First-principles data

Within PBE, monoclinic Al₂SiO₅ [C2/c, monoclinic] is found to have an energy relative to the P-1 structure of 83.21 meV/atom.